At the r²SCAN level, LiO$_{20}$Pa$_{9}$ (space group P$\bar{1}$) shows a heat of formation of -3.80 eV per atom.